Calculated properties

Within PET-OMat-S (machine-learned potential), B3 AlP (+0.8% biaxial strain in the (001) plane) is found to have an E(ε) − E(0) of 1.016 meV per atom and an average in-plane stress (σxx + σyy)/2 (tensile > 0) of 0.982 GPa.
BiMnO3 [R3] was studied in PET-OMat-S (machine-learned potential) (remark: not the ground state), where its V/N equals 12.9 A^3/atom.